Computed values

HSE06 (relaxed in HSE06) + transition-state theory with r2SCAN prefactors gives an O vacancy holding two H in amorphous In-Ga-Zn oxide (In:Ga:Zn = 3:2:1) (mean over sites) (remark: a learned potential made the glass; not checked against measurements; in r2SCAN it would probably ionise first at some sites) a decimal logarithm of the per-second rate of the lowest-barrier step from two metal-bonded H to one metal-bonded H plus a hydroxyl group at 100 °C, charge 0 of -3.8, a decimal logarithm of the per-second rate of the lowest-barrier step from two metal-bonded H to one metal-bonded H plus a hydroxyl group at 250 °C, charge 0 of 1.0 and a decimal logarithm of the per-second rate of the lowest-barrier step from two metal-bonded H to one metal-bonded H plus a hydroxyl group at 400 °C, charge 0 of 3.7. HSE06 (relaxed in HSE06) + transition-state theory with r2SCAN prefactors gives H at an interstitial site in amorphous In-Zn oxide (In:Zn = 1:1 at. ratio) (mean of the values at the individual sites) (remark: a learned potential made the glass; not checked against measurements) a base-10 logarithm of the transition-state-theory rate (per second) of the lowest-barrier proton migration step to another O, q = +1, 100 °C of 4.5, a base-10 logarithm of the transition-state-theory rate (per second) of the lowest-barrier proton migration step to another O, q = +1, 250 °C of 6.9 and a base-10 logarithm of the transition-state-theory rate (per second) of the lowest-barrier proton migration step to another O, q = +1, 400 °C of 8.1. HISS + transition-state theory with r2SCAN prefactors gives an O vacancy in amorphous In-Zn oxide (In:Zn = 2:1) (mean over sites) (remark: a learned potential made the glass; not checked against measurements) a log10 of the vacancy jump rate in Hz at 100 °C, lowest-barrier jump, charge state +2 of 3.3, a log10 of the vacancy jump rate in Hz at 250 °C, lowest-barrier jump, charge state +2 of 6.1 and a log10 of the vacancy jump rate in Hz at 400 °C, lowest-barrier jump, charge state +2 of 7.5. HISS + transition-state theory with r2SCAN prefactors gives H at an interstitial site in a-Ga2O3 (mean of the values at the individual sites) (remark: a learned potential made the glass; not checked against measurements) a base-10 logarithm of the transition-state-theory rate (per second) of the lowest-barrier proton migration step to another O, q = +1, 100 °C of 4.1, a base-10 logarithm of the transition-state-theory rate (per second) of the lowest-barrier proton migration step to another O, q = +1, 250 °C of 6.6 and a base-10 logarithm of the transition-state-theory rate (per second) of the lowest-barrier proton migration step to another O, q = +1, 400 °C of 8.0.